{"formula": "ordered MnRu2Si0.5Ge0.5", "sg": "P4/mmm", "xc": "GGA-PBEsol", "density of electronic states g(E) within roughly 0.2 eV on either side of the Fermi level [states/eV per atom]": 0.572, "electron spin polarization in an energy window around EF [%]": 94.24, "Hill shear modulus [GPa]": 129.3, "polycrystalline Young's modulus (Hill) [GPa]": 333.7, "elastic stiffness constant C11 [GPa]": 453.2, "elastic stiffness constant C12 [GPa]": 144.4}
{"formula": "TaW2Co", "sg": "Fm-3m", "xc": "BEEF-vdW", "remark": "not the ground state", "density of electronic states g(E) within roughly 0.2 eV on either side of the Fermi level [states/eV per atom]": 0.838, "mean Fermi velocity ⟨vF⟩ [10⁵ m/s]": 2.642, "electron spin polarization in an energy window around EF [%]": -0.55, "maximum atom-resolved spin moment [Bohr magnetons]": 1.331}